Q: What does evGW0@PBEsol give for Cs2O8PbSSe [R3m, no. 160]?
A: The calculated E_g is 6.4 eV.